Simulation summary

1. isolated slab with 8 metal-atom layers built from bulk P42/nmc ZrO₂ in the (112) orientation, 3.6 × 3.6 × 5.2 Å cell setting, each surface with 1 × (2 N in place of 3 O) per 37 Å² cell: r2SCAN+rVV10 (remark: not checked against measurements; it may have no barrier to the lower form; only metastable) size of the in-plane polar shift between the cation and anion sublattices in the middle of the film 0.011 angstrom, out-of-plane polar displacement of cations relative to anions at the film centre (magnitude) 0.026 angstrom
2. isolated slab with 5 metal-atom layers built from bulk non-polar Pbcn Hf₀.₅Zr₀.₅O₂ in the (001) orientation, indexing cell: 5.0 × 5.7 × 5.2 Å, cation order: alternating Hf/Zr planes, adsorbates: none: r2SCAN+rVV10 (remark: not checked against measurements) size of the in-plane polar shift between the cation and anion sublattices in the middle of the film 0.034 angstrom, out-of-plane polar displacement of cations relative to anions at the film centre (magnitude) 0.000 angstrom
3. m-HfO₂ (101) slab in vacuum (P21/c, 5 cation layers), before adsorption: r2SCAN+rVV10 (remark: not checked against measurements) size of the in-plane polar shift between the cation and anion sublattices in the middle of the film 0.023 angstrom, out-of-plane polar displacement of cations relative to anions at the film centre (magnitude) 0.007 angstrom